First-principles data

α-quartz SiO2 (P3221), Y on Si's site, charge +1, spin 1, about C1 symmetry, nucleus: O with 2 Si at 1.61 Å, 2.6 Å from the atom with the most spin / HSE06 (remark: a lower, rearranged state exists) / smallest-magnitude principal value of the ¹⁷O hyperfine tensor: -4.93 MHz / oxygen-17 hyperfine interaction tensor eigenvalue with the middle absolute value: -5.08 MHz / ¹⁷O principal hyperfine coupling constant (largest in magnitude): -10.9 MHz / core spin-polarisation contribution to A_iso(¹⁷O): 1.36 MHz